DFT results

Crystal & Symmetry & Case & Theory & Remark & Result \\
\hline
TiSnS3Se & P3m1 & neutral S interstitial, 24-atom cell & DFT-HSE06 & - & calculated gap between the highest occupied and lowest unoccupied levels 0.000 eV \\
alpha-GeTe & R3m & Sb substituting for Ge, 25% Sb & DFT-PBE & - & calculated gap between the highest occupied and lowest unoccupied levels 0.000 eV \\
ordered W$_{0.5}$Mo$_{0.5}$S$_{1.5}$Te$_{0.5}$ & P3m1, no. 156 & $\mathrm{Te_{Mo}}^{×}$, 24-atom cell & rev-vdW-DF2 & - & calculated gap between the highest occupied and lowest unoccupied levels 0.000 eV \\
ordered Sn$_{0.875}$Si$_{0.125}$ & P3m1, no. 156 & $\mathrm{V_{Si}}^{×}$, 32-atom cell & DFT-r2SCAN & - & calculated gap between the highest occupied and lowest unoccupied levels 0.000 eV \\
ordered Sb$_{2}$Se$_{0.5}$Te$_{2.5}$ & C2/m, no. 12 & $\mathrm{V_{Te}}^{×}$ (site 1 of 3), 30-atom cell & PBE+D3(BJ) & - & calculated gap between the highest occupied and lowest unoccupied levels 0.170 eV \\
ordered W$_{0.5}$Mo$_{0.5}$SSe & P3m1, no. 156 & $\mathrm{Sc_{W}}$ (site 2 of 2), 1 in 8 & PBE+D3(BJ) & doubtful: the cell isn't fully relaxed & calculated gap between the highest occupied and lowest unoccupied levels 0.000 eV \\
Si2GeSn & P-4m2 & Sb substituting for Sn, under +0.75% of biaxial strain in the (001) plane, 1 in 8 & DFT-PBE & - & calculated gap between the highest occupied and lowest unoccupied levels 0.000 eV \\
TiSi$_{2}$O$_{6}$ & C2, no. 5 & $\mathrm{N_{O}}$ (site 3 of 3), 1 in 24 & DFT-HSE06 & - & calculated gap between the highest occupied and lowest unoccupied levels 2.481 eV; cell spin magnetic moment 1 μ_B; maximum spin magnetic moment on a single atom 0.549 μ_B \\
Ga$_{2}$AlAsSb$_{2}$ & P3m1, no. 156 & $\mathrm{Ge_{Sb}}$ (next to 3 Al and 1 Ga), 1 in 8 & DFT-PBEsol & - & calculated gap between the highest occupied and lowest unoccupied levels 0.000 eV \\
ordered In$_{0.6}$Ga$_{0.4}$As$_{0.6}$Sb$_{0.4}$ & Cm, no. 8 & $\mathrm{In_{Sb}}^{×}$ (next to 4 In), 30-atom cell & HSEsol & doubtful: the moment doesn't fit the electron count, so bands are partly filled on this k-mesh & calculated gap between the highest occupied and lowest unoccupied levels 0.000 eV; cell spin magnetic moment 1.492 μ_B; maximum spin magnetic moment on a single atom 0.180 μ_B \\
Al$_{2}$NP & P3m1, no. 156 & $\mathrm{V_{P}}^{×}$, 36-atom cell & PBE+D4 & - & calculated gap between the highest occupied and lowest unoccupied levels 0.000 eV \\
GeSSe & - & $\mathrm{Ta_{Ge}}$ (next to 2 S and 4 Se) in a sheet, 1 in 16 & DFT-PBE & - & calculated gap between the highest occupied and lowest unoccupied levels 0.000 eV \\
chalcopyrite cadmium tin arsenide & I$\bar{4}$2d, no. 122 & - & DFT-PBEsol & - & calculated gap between the highest occupied and lowest unoccupied levels 0.023 eV \\
BiSb$_{3}$SeTe$_{5}$ & R3m, no. 160 & $\mathrm{Cl_{Se}}$, 1 in 4 & PBE+D3(BJ) & - & calculated gap between the highest occupied and lowest unoccupied levels 0.000 eV \\
ordered HfS$_{0.25}$Se$_{1.5}$Te$_{0.25}$ & Pm, no. 6 & $\mathrm{Br_{Se}}$ (site 4 of 6), 1 in 12 & DFT (LDA) & - & calculated gap between the highest occupied and lowest unoccupied levels 0.000 eV \\
ordered Ga$_{0.25}$In$_{0.75}$N & P$\bar{4}$3m, no. 215 & $\mathrm{Cd_{Ga}}$, 1 in 4 & DFT-r2SCAN & - & calculated gap between the highest occupied and lowest unoccupied levels 0.000 eV \\
PbZnSSe & P3m1 & Al substituting for Pb (3-fold site), 12.5% Al & PBE+D3 & doubtful: the moment doesn't fit the electron count, so bands are partly filled on this k-mesh & calculated gap between the highest occupied and lowest unoccupied levels 0.000 eV \\
ordered Sn$_{0.0625}$Ge$_{0.9375}$ & P3m1, no. 156 & $\mathrm{As_{Ge}}$ (site 5 of 15), 1 in 45 & DFT-PBE & - & calculated gap between the highest occupied and lowest unoccupied levels 0.000 eV \\
In2GaSb2As & Cm & Al substituting for Ga, 1 in 6 & PBE+D4 & - & calculated gap between the highest occupied and lowest unoccupied levels 0.000 eV \\
ordered In$_{0.75}$Ga$_{0.25}$As & R3m, no. 160 & $\mathrm{Hg_{In}}$ (site 3 of 3), 1 in 12 & DFT-PBE & - & calculated gap between the highest occupied and lowest unoccupied levels 0.000 eV \\
In3GaTeSe3 & P3m1 & Si substituting for Ga, 1 in 4 & PBEsol+D3 & - & calculated gap between the highest occupied and lowest unoccupied levels 0.000 eV \\
zinc-blende ZnS & - & $\mathrm{Cu_{Zn}}$, 12.5% Cu & r²SCAN+rVV10 & - & calculated gap between the highest occupied and lowest unoccupied levels 0.000 eV \\
germanium-III & - & $\mathrm{H_{i}}^{×}$, 24-atom cell & DFT-PBE & - & calculated gap between the highest occupied and lowest unoccupied levels 0.000 eV \\
Hf3ZrSe5Te3 & Pm & Cl substituting for Se (site 2 of 5), 1 in 10 & PBE+D3(BJ) & - & calculated gap between the highest occupied and lowest unoccupied levels 0.000 eV \\